Benchmark for Ca3Bi2 (P-3m1)

### Formation energy
| source | value | notes |
|---|---|---|
| measured | -448 kJ/mol, or -0.928 eV/atom | formation enthalpy, La2O3 type (D5_2), 298 K |
| r²SCAN+rVV10 | -1.029 eV/atom | calculated |
| PET-OMAD-S (machine-learned potential) | -0.88 eV/atom | calculated |
| DFT (r2SCAN) | -1.036 eV/atom | calculated |
| SevenNet-0 (machine-learned potential) | -0.875 eV/atom | calculated |
| DFT-PBEsol | -0.874 eV/atom | calculated |
| r²SCANh | -1.074 eV/atom | calculated |
| PBEsol+D3(BJ) | -0.904 eV/atom | calculated |